Calculated properties

Calculations on Cd6Au (R-3) with DFT-HSE06 yield a formation enthalpy of -0.06 eV atom⁻¹.
With r2SCAN-L, we obtain for Ca5Pb4Al (P4/mmm) a formation enthalpy of -0.49 eV atom⁻¹.
Calculations on TiAgGe2 (P4/nmm) with DFT-r2SCAN yield a formation enthalpy of -0.20 eV atom⁻¹.
With r2SCAN-L, we obtain for Hf2MnS4 (C2/m) (remark: doubtful: it includes the strain energy of another functional's geometry) a formation enthalpy of -1.49 eV atom⁻¹.
Calculations on V4WC4P (R-3m) with DFT (LDA) yield a formation enthalpy of -0.47 eV atom⁻¹.
With DFT-HSE06, we obtain for Ir5Al6 (Immm) (remark: doubtful: it includes the strain energy of another functional's geometry) a formation enthalpy of -1.09 eV atom⁻¹.
Calculations on HgZr2Mo (P4/mmm) with TM yield a formation enthalpy of -0.20 eV atom⁻¹.
With MACE-MPA-0 (machine-learned potential), we obtain for Hf4AlCN4 (I4mm) a formation enthalpy of -1.47 eV atom⁻¹.
Calculations on RbK5As2 (P3m1) with MACE-MPA-0 (machine-learned potential) yield a formation enthalpy of -0.32 eV atom⁻¹.
With vdW-DF3-opt2, we obtain for C18H10Cl2N2 (P21/c) (remark: doubtful: it includes the strain energy of another functional's geometry) a formation enthalpy of -0.04 eV atom⁻¹.
With SCAN, we obtain for Ti2SnP (P63/mmc) a formation enthalpy of -0.87 eV atom⁻¹.
With MACE-MPA-0 (machine-learned potential), we obtain for GaIn4AsSb4 (Cm) a formation enthalpy of -0.14 eV atom⁻¹.
With SevenNet-l3i5 (machine-learned potential), we obtain for Fe2MnNi (Fm-3m) a formation enthalpy of -0.01 eV atom⁻¹.
With WC, we obtain for Cs2TaOCl5 (I4mm) (remark: doubtful: it includes the strain energy of another functional's geometry) a formation enthalpy of -1.95 eV atom⁻¹.
With DFT-PBEsol, we obtain for Pt2AlSi (P21/m) a formation enthalpy of -0.87 eV atom⁻¹.
With DFT-PBEsol, we obtain for CuMoF6 (R-3) a formation enthalpy of -2.13 eV atom⁻¹.
Calculations on BaNbB4 (P6/mmm) with DFT-r2SCAN yield a formation enthalpy of -0.35 eV atom⁻¹.
Calculations on PtZr2S3Se3 (R3) with rev-vdW-DF2 yield a formation enthalpy of -1.09 eV atom⁻¹.
With MS-B86bl, we obtain for Zr3Au2 (I4/mmm) a formation enthalpy of -0.47 eV atom⁻¹.
Calculations on MnCoPd2 (C2/m) with PET-OMat-S (machine-learned potential) yield a formation enthalpy of -0.01 eV atom⁻¹.
With MS-PBEl, we obtain for Al2NiCu2 (I4/mmm) (remark: doubtful: it includes the strain energy of another functional's geometry) a formation enthalpy of -0.43 eV atom⁻¹.
With DFT (LDA), we obtain for TaMoAsP (Imm2) (remark: doubtful: it includes the strain energy of another functional's geometry) a formation enthalpy of -0.66 eV atom⁻¹.
Calculations on Ba2AgMg4Al3 (P-4m2) with DFT (LDA) yield a formation enthalpy of -0.10 eV atom⁻¹.
Calculations on sodium hydrogen selenide (P21/m) with DFT-HSE06 yield a formation enthalpy of -0.66 eV atom⁻¹. In experiments on NaHSe (II, R-3m), the formation enthalpy is -27.8 kcal/mol, or -0.402 eV/atom.